Ca$_2$MoN$_3$ (P$\bar{1}$, No. 2) / MACE-MPA-0+D3(BJ) (machine-learned potential) / E$_{form}$ -1.02 eV/atom
AlAs$_2$Ca$_2$GaO$_2$ (Cm, No. 8) / DFT-PBEsol / atomic volume 18.4 Å³ per atom